alpha-cristobalite SiO<sub>2</sub> (101) surface, single silanol coverage 4.9 /nm², reaction O-Mn(EtCp)* + N2H4 → O-Mn(NHNH2)* + EtCpH (co-reactant's ligand exchange; following O-H* + Mn(EtCp)2 → O-Mn(EtCp)* + EtCpH; the grafted Mn is bonded to one O and one OH of the surface), 1.63 nm² cell by transition-state theory on RPBE//r2SCAN+rVV10 (remark: r2SCAN+rVV10 missed its lab check on barriers) -> log10 of the rate of crossing the barrier in s⁻¹ (from the gas at 1 Torr, per free site, 100 °C) -6.3, log10 of the rate of crossing the barrier in s⁻¹ (from the gas at 1 Torr, per free site, 200 °C) -4.8, log10 of the rate of crossing the barrier in s⁻¹ (from the gas at 1 Torr, per free site, 300 °C) -3.9, log10 of the rate of crossing the barrier in s⁻¹ (from the gas at 1 Torr, per free site, 400 °C) -3.2, log10 of the rate constant of crossing the barrier in s⁻¹ (from the adsorbed state, 100 °C) 1.6, log10 of the rate constant of crossing the barrier in s⁻¹ (from the adsorbed state, 200 °C) 3.8